Simulation summary

Calculations on the La-Pd-Zn compound LaPd$_{4}$Zn (Cmmm, #65) with AM05 (remark: doubtful: it includes the strain energy of another functional's geometry) yield a formation energy from the elements of -0.69 eV per atom. With PET-OMAD-S (machine-learned potential), we obtain for the Pd-Cu-Al compound PdCuAl$_{2}$ (Fm$\bar{3}$m, #225) a formation energy from the elements of -0.54 eV per atom.